Simulation summary

## a-SiO2 with an OH site density of 4.1 sites/nm², tetraisopropoxohafnium adsorbed on a full inhibitor layer of acetic acid (bound by AcOH + OH* → C2H3O2* + H2O; 3.4 per nm²), 1.45 nm² periodic slab model
transition-state theory on ωB97M-V//r2SCAN+rVV10 results
remark: not checked against measurements; one patch of a glass that a learned potential made; the slab has a lower form; with estimated vibrations
Arrhenius activation energy of molecular desorption at 250 °C: 1.78 eV
decadic logarithm of the molecular desorption rate constant in s⁻¹ at 150 °C: 1.9
decadic logarithm of the molecular desorption rate constant in s⁻¹ at 250 °C: 5.9
decadic logarithm of the molecular desorption rate constant in s⁻¹ at 350 °C: 8.7